- rutile (TiO2), Fe_Ti center, charge +2, spin 2, about Cs symmetry, nucleus: Fe with 6 O at 1.76 to 1.91 Å, part of the defect and with the most spin: DD-PBE0 on HSE06 geometries (remark: transition-metal guests' couplings missed their lab check; the orbital term is left out, and may be large) A_iso(⁵⁷Fe) -11.8 MHz, anisotropic ⁵⁷Fe hyperfine coupling constant b (A∥ = a + 2b) -0.87 MHz